* W(NtBu)2(NMe2)2 adsorbed on bare TiN(100), coverage 0.56 per nm², intact: r2SCAN+rVV10 shortest bond from adsorbate W to surface N 2.21 Å, shortest bond from adsorbate N to surface Ti 2.14 Å, largest adsorption-induced change in W-N bond length 0.215 Å, largest adsorption-induced change in C-N bond length 0.045 Å, largest adsorption-induced change in C-H bond length -0.011 Å